First-principles data

We ran r2SCAN+rVV10 on a substrate-free ZrO₂ film 6 cation layers thick, cut parallel to the (110) plane of the tetragonal P42/nmc crystal (indices referred to a 3.6 × 3.6 × 5.2 Å cell, 1 O adsorbed as peroxide per 26 Å² surface cell on each side) (remark: not checked against measurements; it may have no barrier to the lower form; only metastable) and found that its interlayer spacing between cation layers 1 and 2 (numbered from the surface, averaged over both faces) is 2.568 Å, its interlayer spacing between cation layers 2 and 3 (numbered from the surface, averaged over both faces) is 2.564 Å and its interlayer spacing between cation layers 3 and 4 (numbered from the surface, averaged over both faces) is 2.553 Å.
When a vacuum-separated Hf₀.₅Zr₀.₅O₂ (011) slab containing 8 cation planes and constructed from the non-centrosymmetric orthorhombic structure (space group Pca2_1) (spontaneous polarization along c, Hf/Zr/Hf/Zr plane sequence, top and bottom surfaces each with 5 H₂O added per 37 Å²) is calculated with r2SCAN+rVV10 (remark: not checked against measurements), the interlayer spacing between cation layers 1 and 2 (numbered from the positively polarized surface) is 1.620 Å, the interlayer spacing between cation layers 2 and 3 (numbered from the positively polarized surface) is 1.865 Å, the interlayer spacing between cation layers 3 and 4 (numbered from the positively polarized surface) is 1.773 Å, the interlayer spacing between cation layers 4 and 5 (numbered from the positively polarized surface) is 1.830 Å, the interlayer spacing between cation layers 5 and 6 (numbered from the positively polarized surface) is 1.775 Å and the interlayer spacing between cation layers 6 and 7 (numbered from the positively polarized surface) is 1.787 Å.
When an m-HfO₂ (1̄01) slab in vacuum (P21/c, 8 cation layers) (after adsorption of 1 H₂O per 35 Å² on each of the two surfaces) is calculated with r2SCAN+rVV10 (remark: not checked against measurements), the interlayer spacing between cation layers 1 and 2 (numbered from the surface, averaged over both faces) is 1.854 Å, the interlayer spacing between cation layers 2 and 3 (numbered from the surface, averaged over both faces) is 2.041 Å, the interlayer spacing between cation layers 3 and 4 (numbered from the surface, averaged over both faces) is 1.976 Å and the interlayer spacing between cation layers 4 and 5 (numbered from the surface, averaged over both faces) is 1.966 Å.